DFT results

Formula, Space group, System, Method, Remark, Surface formation energy [J/m²]
MgSn, Pmmn, "(100) surface, 7.1 Å film", LDA, -, 0.56
TaWN₂, #187, "(112̄0) slab, slab thickness = 4.3 Å", PET-MAD-S 1.6 (machine-learned potential), -, 2.55
γ-CuI, F-43m, "(110) surface, 6.3 Å film", PBEsol, -, 0.11
FeCoPt, #44, "(100) slab, slab thickness = 6.6 Å", MACE-MPA-0 (machine-learned potential), -, 2.07
HfPtSi2, Pmc21, "(010) surface, 20.4 Å film", PBEsol, -, 2.67
C40 TaSi2, P6422, "(0001) surface, 10.9 Å film", PBE, doubtful: it includes the strain energy of another functional's geometry, 2.33
Rb₃Bi, #194, "(0001) slab, slab thickness = 11.6 Å", PET-OMat-S (machine-learned potential), -, 0.13
AgCuO₄, #74, "(110) slab, slab thickness = 6.1 Å", PBE+D3(BJ), doubtful: it includes the strain energy of another functional's geometry, 0.48